Simulation summary

When WMoRuNi (Pmm2) is calculated with HSE06, the lowest Γ-point phonon frequency excluding acoustic modes (imaginary reported as negative) is -72.71 cm-1. When Pt$_4$NiPd$_3$Si$_4$ (I$\bar{4}$2m) is calculated with PET-OMat-S (machine-learned potential), the lowest Γ-point phonon frequency excluding acoustic modes (imaginary reported as negative) is 51.73 cm-1. We ran PET-OMat-S (machine-learned potential) on Pd$_2$Co$_3$In$_3$ (P$\bar{6}$2m) and found that its lowest Γ-point phonon frequency excluding acoustic modes (imaginary reported as negative) is 42.25 cm-1. When Cd3Zn2S4Se (R3m) (-1% uniaxial strain along [11-20]) is calculated with r²SCAN, the lowest Γ-point phonon frequency excluding acoustic modes (imaginary reported as negative) is 26.00 cm-1. We ran GGA-PBEsol on Li2TlSbO4 (I-42m) (on the lattice of Li2TlAsO4) and found that its lowest Γ-point phonon frequency excluding acoustic modes (imaginary reported as negative) is 70.44 cm-1, its average ε$_∞$ is 5.466, its directionally averaged long-wavelength refractive index is 2.338 and its optical birefringence (extraordinary minus ordinary) is -0.028. We ran r²SCAN+D3(BJ) on Na4H4TeS3 (Cm) and found that its lowest Γ-point phonon frequency excluding acoustic modes (imaginary reported as negative) is -284.9 cm-1. We ran r²SCAN+rVV10 on Hf$_2$PtSe$_4$Te$_2$ (P3m1) and found that its lowest Γ-point phonon frequency excluding acoustic modes (imaginary reported as negative) is 18.05 cm-1. When La6MnZnN2 (I4/mmm) is calculated with GGA-PBEsol, the lowest Γ-point phonon frequency excluding acoustic modes (imaginary reported as negative) is 39.59 cm-1. We ran GGA-PBEsol on Co$_2$Ir (P$\bar{6}$m2) (lattice fixed to that of Ru$_2$Ir) and found that its lowest Γ-point phonon frequency excluding acoustic modes (imaginary reported as negative) is 48.85 cm-1. When Ag3CuCl4 (I-42m) (+1.2% biaxial strain in the (100) plane) is calculated with GFN1-xTB (tight binding), the lowest Γ-point phonon frequency excluding acoustic modes (imaginary reported as negative) is 43.92 cm-1. We ran r²SCAN on cubic BAs (F-43m) (+3% uniaxial strain along [001]) and found that its lowest Γ-point phonon frequency excluding acoustic modes (imaginary reported as negative) is 679.5 cm-1. When weberite-type La$_3$TaO$_7$ (Cmcm) (under uniaxial strain of +0.5% in the [100] direction) is calculated with r²SCAN, the lowest Γ-point phonon frequency excluding acoustic modes (imaginary reported as negative) is -31.21 cm-1, the average ε$_∞$ is 4.480 and the directionally averaged long-wavelength refractive index is 2.116.